{"formula": "tetragonal BiPt12Mg3", "sg": "#123", "case": "substitutional Ni impurity at the Pt site (site 3 of 5), 1 in every 24 substituted", "xc": "r²SCAN+rVV10", "density of states within about 0.4 eV of the Fermi level [states/eV per atom]": 0.620, "spin polarisation near the Fermi level [%]": -6.27, "largest spin moment on one atom [μB]": 0.976}